Simulation summary

formula & space group & method & remark & result \\
\hline
YNiH3 & Pm-3m & r2SCAN & - & intrinsic resistivity at 300 K 61.2 μΩ cm \\
SnCa$_{3}$S$_{4}$ & Pm$\bar{3}$m & r2SCAN+rVV10 & - & cell volume per atom 23.2 A^3/atom \\
TaLiO$_{2}$ & P6$_{3}$/mmc & r2SCAN & - & high-frequency dielectric constant ε$_{∞}$ 7.22; lowest optical phonon frequency ω$_{opt}$(Γ) 37 cm-1; highest Γ-point phonon frequency including LO–TO splitting 721 cm-1 \\
alpha-CdSO4 & - & at 0 K, r2SCAN & - & largest component of the clamped Pockels tensor 1.99 pm/V; max. n³r^S/ε (ε parallel to the field) 1.27 pm/V; maximum clamped electro-optic figure of merit n³r 10.3 pm/V \\
BaSrBiTaO6 & Pc & a calculation of effective masses (r2SCAN on HSE06's structure, without spin-orbit coupling) & - & minimum eigenvalue of the hole effective-mass tensor 0.52 mₑ; maximum eigenvalue of the hole effective-mass tensor 1.07 mₑ; splitting between the top two valence bands at the VBM 0.08 eV; closest approach in energy of the next band to the lowest conduction band in the vicinity of the CBM 0.21 eV; smallest separation ΔE$_{min}$ to the next band for near-edge hole states 0.00 eV; magnitude of the exchange splitting of the conduction band edge 0.00 eV \\
PtRa$_{4}$Se$_{3}$ & Pm$\bar{3}$m & r2SCAN+rVV10 & - & computed direct band gap 2.25 eV \\
BiSbS$_{2}$I$_{2}$ & Pmn2$_{1}$ & r2SCAN & - & D$_{calc}$ 5.56 g/cm^3; energy above the convex hull of competing phases -1 meV/atom; E$_{coh}$ per atom 2.64 eV/atom \\
IrHg$_{3}$F$_{6}$ & P$\bar{3}$1m & optB86b-vdW & the magnetic order is undecided & net spin moment 0.17 μB/atom \\